Computed values

* Sc3Hf2N4(001) surface (C2/m, no. 12): r2SCAN meta-GGA WF 3.71 eV
* Ta4Nb2C5(131) surface (C2/m, no. 12): r2SCAN meta-GGA WF 3.62 eV
* ThTl3(211) surface (Pm-3m, no. 221): r2SCAN meta-GGA WF 3.58 eV
* HfZr2Co9(01-12) surface (R-3m, no. 166): r2SCAN meta-GGA WF 4.04 eV